Ti₅Ir [P4/mmm] | PET-OMat-S (machine-learned potential) | E_form -0.31 eV/atom
Cs₂Zn₂AsSb [P6̄m2] | GAM | E_form -0.22 eV/atom
LuSi [Cmcm] | r²SCAN | E_form -0.86 eV/atom
CdHg₂In₃Sb₃O₃ [Cm] | r²SCAN | E_form -0.43 eV/atom
ZrAuAl [P-6m2] | HSE06 | E_form -0.69 eV/atom
AgGaSnO₄ [I4̄] | HSE06 | E_form -1.30 eV/atom
TiMoRuPt [Pmmm] | PBEsol | E_form -0.41 eV/atom
Nb₄ZnC₂P [P6̄m2] | r²SCAN | E_form -0.70 eV/atom